Calculated properties

When NpSb2 (Cmce) is measured, the ordered moment is 1.9 μB (LaSb2 type, for Np). DFT-PBEsol gives orthorhombic NpSb$_{2}$ (Cmce, orthorhombic) a D(E) averaged from about 0.4 eV below to about 0.4 eV above E$_{F}$ of 2.271 states/eV per atom, a near-E$_{F}$ spin polarization of 85.02 % and a largest local spin magnetic moment μ$_{spin}$ of 3.513 Bohr magnetons.

DFT-r2SCAN gives tetragonal CrGeAl$_{2}$ (I4/mmm, tetragonal) (under +5.4% shear between [100] and [001]) a D(E) averaged from about 0.4 eV below to about 0.4 eV above E$_{F}$ of 0.384 states/eV per atom and a largest local spin magnetic moment μ$_{spin}$ of 2.603 Bohr magnetons.

r²SCAN-L predicts that trigonal Hf$_{2}$Ta$_{2}$S$_{5}$Se$_{3}$ (P3m1, trigonal) (external pressure of 1.5 GPa) has a D(E) averaged from about 0.4 eV below to about 0.4 eV above E$_{F}$ of 0.339 states/eV per atom.

DFT-PBEsol predicts that hexagonal Pd$_{7}$Ge$_{3}$Si (P$\bar{6}$m2, hexagonal) has a D(E) averaged from about 0.4 eV below to about 0.4 eV above E$_{F}$ of 0.426 states/eV per atom.